[TASK] a Si vacancy near the interface of SiO2 on Si(001) under 1.5% biaxial tension, 2.1 Å into the Si from interface 1, at a site bonded to 4 Si (remark: one site in one model; the defect moves or rebonds away from this site; includes a wider rearrangement of the stack; its rebonding leaves an atom further out short of a bond; the same calculation in HSE06 missed its lab check): U_eff (q = 0) = 0.48 eV
[r2SCAN meta-GGA] interstitial H near the interfaces of the HfO2/SiO2/Si(110) structure, upper (110) Si/SiO2 face, interface 1, 0.6 Å into Si, bonded to 1 Si (charge +1) or 1 Si (charge -1) (remark: one site in one model; its depth differs with its charge; the same calculation in HSE06 missed its lab check): U_eff (q = 0) = -0.54 eV
[HSE06 hybrid DFT] N vacancy close to the Si3N4/Al0.25Ga0.75N interface for the two polar orientations of Al0.25Ga0.75N, site 3.9 Å inside Al0.25Ga0.75N from interface 1, where the metal face (0001) of Al0.25Ga0.75N meets Si3N4, with 4 Ga nearest neighbours (remark: one site in one model; this method missed its lab check): U_eff (q = +2) = -0.10 eV, U_eff (q = +1) = 2.43 eV, U_eff (q = 0) = 0.26 eV
[HSE06 hybrid DFT] Si monovacancy near the interface between Al2O3 and Si(001), 4.6 Å into the Si from interface 2, the lower (001) face of Si against Al2O3, at a site bonded to 4 Si (remark: one site in one model; this method missed its lab check): U_eff (q = +1) = 0.28 eV
[r2SCAN meta-GGA] an O vacancy near the interface of amorphous ZrO2 on amorphous SiO2, 4.7 Å into the amorphous ZrO2 from interface 2, at a site bonded to 2 Zr (remark: one site in one model; includes a wider rearrangement of the stack; not converged with the cell's size; an unsure charge correction; a lower structure may be missing; the same calculation in HSE06 missed its lab check): U_eff (q = +1) = -0.34 eV
[HISS] N on O's site near the interface of amorphous Al2O3 on amorphous InGa3Zn2O8, 0.2 Å into the amorphous InGa3Zn2O8 from interface 1, at a site bonded to 1 Al + 1 Ga + 1 Zn (remark: one site in one model; a nearby site is lower; a lower state of another sort isn't counted; includes a wider rearrangement of the stack; not converged with the cell's size; an unsure charge correction; its depth differs with its charge; the same calculation in HSE06 missed its lab check): U_eff (q = +4) = 1.04 eV
[TASK] O_i near the HfO2/GaN(0001) interface, 3.5 Å into a-HfO2, interface 1 = Ga-face (0001) GaN in contact with HfO2, 3 Hf + 1 O bonding in the 0 charge state, 4 Hf bonding in the -2 charge state (remark: one site in one model; includes a wider rearrangement of the stack; not converged with the cell's size; the same calculation in HSE06 missed its lab check): U_eff (q = -1) = -0.43 eV
[HISS] oxygen interstitial near the heterointerface of an amorphous ZrO2 film on amorphous Al2O3, in amorphous ZrO2, 2.7 Å away from interface 1, relaxed coordination 1 × Al + 1 × O in charge state +2 and 3 × Al in charge state -2 (remark: one site in one model; includes a wider rearrangement of the stack; the defect moves or rebonds away from this site; not converged with the cell's size; its depth differs with its charge; the same calculation in HSE06 missed its lab check): U_eff (q = 0) = 1.42 eV, U_eff (q = -1) = -1.12 eV
[r2SCAN meta-GGA] N_i near the SiO2/Si3N4 interface, on the amorphous SiO2 side of interface 2 at 1.1 Å, 1 N + 1 Si neighbours in the +1 state and 3 Si in the -3 state (remark: one site in one model; includes a wider rearrangement of the stack; the defect moves or rebonds away from this site; not converged with the cell's size; the same calculation in HSE06 missed its lab check): U_eff (q = -1) = 2.93 eV
[HISS] O_i near the o-Hf0.5Zr0.5O2(100)/a-SiO2 interface, 0.1 Å into the orthorhombic Hf0.5Zr0.5O2 from interface 1, bonded to 2 Hf + 1 Zr at charge +1, bonded to 1 Hf + 1 Si + 1 Zr at charge -2 (remark: one site in one model; the defect moves or rebonds away from this site; the same calculation in HSE06 missed its lab check): U_eff (q = 0) = 0.97 eV, U_eff (q = -1) = -1.16 eV
[HISS] Ge monovacancy in the vicinity of the Si0.75Ge0.25(001)/SiO2 interface with Si0.75Ge0.25 epitaxially strained to Si, in the Si0.75Ge0.25, 2.1 Å away from interface 1, site bonded to 1 germanium and 3 silicon atoms (remark: one site in one model; the defect moves or rebonds away from this site; includes a wider rearrangement of the stack; its rebonding leaves an atom further out short of a bond; not converged with the cell's size; the same calculation in HSE06 missed its lab check): U_eff (q = +1) = 0.39 eV
[HISS] Mg_Hf near the a-HfO2/a-InGaZn4O7 interface, interface 1, depth 0.7 Å into a-HfO2, 5 oxygen neighbors (remark: one site in one model; involves a charge at which the stack's own anions bond to each other; the same calculation in HSE06 missed its lab check): U_eff (q = 0) = 0.80 eV
[HSE06 hybrid DFT] oxygen interstitial near the heterointerface of an amorphous HfO2 film on amorphous In3GaZn2O8, host a-In3GaZn2O8, depth from interface 2: 5.4 Å, bonded neighbors: 2 O at q = +2, 2 In and 1 Zn at q = -2 (remark: one site in one model; includes a wider rearrangement of the stack; the defect moves or rebonds away from this site; not converged with the cell's size; its depth differs with its charge; this method missed its lab check): U_eff (q = 0) = 1.03 eV, U_eff (q = -1) = -0.72 eV
[r2SCAN meta-GGA] Pt on Si's site near the interface of pseudomorphic Si0.75Ge0.25 on Si(001), d = 1.9 Å into Si from interface 1, 4 bonded Si neighbours (remark: one site in one model): U_eff (q = +1) = 0.18 eV, U_eff (q = 0) = 0.48 eV, U_eff (q = -1) = 0.29 eV
[TASK] oxygen vacancy near the a-Y2O3/a-SiO2 interface, interface 1, depth 5.6 Å into a-SiO2, 2 silicon neighbors (remark: one site in one model; includes a wider rearrangement of the stack; an unsure charge correction; the same calculation in HSE06 missed its lab check): U_eff (q = +1) = -2.74 eV
[TASK] interstitial O near the interface of SiO2 on 4H-SiC(11-20), 7.4 Å into the 4H-SiC from interface 2, bonded to 1 C + 2 Si at charge +2, bonded to 4 Si at charge -2 (remark: one site in one model; its depth differs with its charge; the same calculation in HSE06 missed its lab check): U_eff (q = -1) = -2.34 eV
[HISS] nitrogen incorporated in place of oxygen in an amorphous oxide of In, Ga and Zn in the atomic ratio 1:4:1, 3-fold O site, pre-defect bonds to Ga of 1.85/1.91/2.01 Å (remark: a learned potential made the glass; not checked against measurements, and a related check on crystals missed; a single hole may be bound too weakly; one site in one model; includes a lasting rearrangement of the glass): effective electron correlation energy (U) = -0.92 eV
[HISS] Ge_2O≡Ge dangling bond near the Ge(001)/SiO2 interface, in the germanium, 0.6 Å away from interface 1 (remark: one site in one model; the same calculation in HSE06 failed its lab check on Si and SiC): U_eff (q = 0) = 0.04 eV
[HSE06 hybrid DFT] oxygen vacancy near the a-La2O3/a-HfO2 interface, interface 1, depth 5.7 Å into a-La2O3, 4 lanthanum neighbors (remark: one site in one model; a lower electronic state wasn't relaxed; a nearby site is lower; a lower state of another sort isn't counted; not converged with the cell's size; this method missed its lab check): U_eff (q = 0) = 0.02 eV
[r2SCAN meta-GGA] N_O in low-density a-InGaZnO4 (4.75 g/cm³), O site originally coordinated by Ga (1.84 Å) and two In (2.04 and 2.11 Å) (remark: a learned potential made the glass; not checked against measurements, and a related check on crystals missed; a single hole may be bound too weakly; one site in one model): effective electron correlation energy (U) = 0.21 eV
[r2SCAN meta-GGA] interstitial hydrogen near the interface of a HfO2 layer on In-terminated InAs(001), 4.7 Å into the amorphous HfO2 from interface 2, the lower cation-terminated (001) face of InAs against HfO2, bonded to 1 O at charge +1, bonded to 2 Hf at charge -1 (remark: one site in one model; the same calculation in HSE06 missed its lab check): U_eff (q = 0) = -3.10 eV
[HISS] near-interfacial oxygen vacancy in the GeO2/Ge(001) system, interface 1, depth 0.4 Å into a-GeO2, 2 germanium neighbors (remark: one site in one model; the same calculation in HSE06 missed its lab check): U_eff (q = 0) = 1.60 eV, U_eff (q = -1) = -0.70 eV
[TASK] N_O near the a-HfO2/a-SiO2 interface, interface 1, depth 1.3 Å into a-HfO2, 3 hafnium neighbors (remark: one site in one model; includes a wider rearrangement of the stack; not converged with the cell's size; an unsure charge correction; the same calculation in HSE06 missed its lab check): U_eff (q = +2) = 1.03 eV
[r2SCAN meta-GGA] Al substituting for Si near the SiO2/Al0.25Ga0.75N interfaces on both polar faces, interface 2, Al0.25Ga0.75N (000-1) (N face)/amorphous SiO2, d = 5.7 Å into the SiO2, site bonded to 4 O atoms (remark: one site in one model; the same calculation in HSE06 missed its lab check): U_eff (q = 0) = 0.89 eV